Q: What does r2SCAN+rVV10 give for a film of AlInAs2(112) [zincblende (110)] on MgSiN2(100)?
A: The work of separation is 1.28 J/m^2, the minimum distance across the interface d_min is 1.85 angstrom and the interfacial dipole shift is 0.96 eV.

Q: What does r2SCAN+rVV10 give for a film of Ni3P(110) on YH2(110)?
A: The work of separation is 2.05 J/m^2, the minimum distance across the interface d_min is 1.65 angstrom and the contact potential difference V_CPD is 3.09 eV.

Task: estimate the r2SCAN+rVV10 result for a film of YSb(100) on InP(110) (remark: this method failed a lab check: work of separation).
Answer: work of separation 0.60 J/m^2

Q: What does r2SCAN+rVV10 give for Fd-3m LiZn(100) on P42/mnm IrO2(110)?
A: The work of separation is 3.23 J/m^2, the minimum distance across the interface d_min is 1.90 angstrom and the contact potential difference V_CPD is -2.72 eV.